## ordered BaPt<sub>2</sub>Sn<sub>0.5</sub>Ge<sub>1.5</sub> (#115), 119Sn Mössbauer spectrum
DFT (r2SCAN) results
isomer shift against CaSnO3 or SnO2 (Sn): 1.88 mm/s
quadrupole splitting (Sn): 1.11 mm/s
field gradient Vzz (Sn): -13.4 ×10²¹ V/m²
field gradient's asymmetry (Sn): 0.00

## NiTa<sub>2</sub>Te<sub>7</sub> (#12)
r2SCAN+rVV10 results
states at Fermi level with spin-orbit coupling: 0.14 per eV per atom

## La<sub>6</sub>N<sub>5</sub> (#12)
DFT (r2SCAN) results
resistivity times mean free path along worst axis: 30.9 ×10⁻¹⁶ Ω m²
spin polarisation of current: -3 %

## CrFe<sub>2</sub>Mn<sub>5</sub> (#139)
DFT (r2SCAN) results
absorption of a small sphere in water (400 to 700 nm): 12 μm²/μm³
absorption of a small sphere in water (700 to 1350 nm): 3.0 μm²/μm³

## AuGa<sub>3</sub>La (#63)
DFT (r2SCAN) results
states at the Fermi level per eV per atom of its element (La 5d): 0.57
states at the Fermi level per eV per atom of its element (La 4f): 0.11
states at the Fermi level per eV per atom of its element (Au 5d): 0.099
states at the Fermi level per eV per atom of its element (Ga 4s): 0.053
states at the Fermi level per eV per atom of its element (Ga 4p): 0.25

## AgEuIn (#44)
DFT (r2SCAN) results
volume: 26.1 Å³ per atom

## InSn<sub>2</sub>Te<sub>3</sub> (#71)
r2SCAN+rVV10 results
elastic constant (C11): 70.3 GPa
elastic constant (C12): 18.5 GPa
elastic constant (C13): 44.8 GPa
elastic constant (C22): 114 GPa
elastic constant (C23): 18.2 GPa
elastic constant (C33): 70.6 GPa

## BiRh2O5 (Pnma)
DFT (r2SCAN) results
colour CIELAB (L*): 60
colour CIELAB (a*): -4
colour CIELAB (b*): -2
colour CIELAB (C*): 4

## Ir<sub>7</sub>Ti (#225)
DFT (r2SCAN) results
elastic constant (C11): 572 GPa
elastic constant (C12): 236 GPa
elastic constant (C44): 274 GPa

## Ca2Ge3O8 (C2/m)
DFT (r2SCAN) results
shear modulus: 64.0 GPa
Young's modulus: 168 GPa
Poisson ratio: 0.31
density: 4.68 g/cm³
hydrostatic bulk modulus: 146 GPa
universal anisotropy index: 1.1

## Ba2InSn6 (P-3m1)
DFT (r2SCAN) results
width of hyperbolic range: 0.00 eV
mean interband ε2 from 800 to 2500 nm: 40

## La3SeS2 (P-3m1)
r2SCAN+rVV10 results
reflectance (450 nm): 22 %
reflectance (550 nm): 22 %
reflectance (633 nm): 58 %
reflectance (650 nm): 63 %

## CuGeNbSi (#129)
DFT (r2SCAN) results
states at the Fermi level per eV per atom of its element (Nb 4d): 0.60
states at the Fermi level per eV per atom of its element (Cu 3d): 0.043
states at the Fermi level per eV per atom of its element (Ge 4s): 0.057
states at the Fermi level per eV per atom of its element (Ge 4p): 0.069
states at the Fermi level per eV per atom of its element (Si 3p): 0.086

## O<sub>4</sub>PtSr<sub>2</sub> (#55)
r2SCAN+SOC results
valence spin splitting: 0.00 meV
valence spin splitting coefficient α: 0.00 eV Å
conduction spin splitting: 0.00 meV
conduction spin splitting coefficient α: 0.00 eV Å

## Nb<sub>3</sub>RhSe<sub>6</sub> (#182)
DFT (r2SCAN) results
field gradient Vzz (Rh): -1.21 ×10²¹ V/m²
field gradient's asymmetry (Rh): 0.00
field gradient Vzz (Se): 13.8 ×10²¹ V/m²
field gradient's asymmetry (Se): 0.24

## Ag2NiSnF8 (P2/m)
r2SCAN+U results
sizes of spin moments (with spin-orbit coupling, Ni): 1.71 μB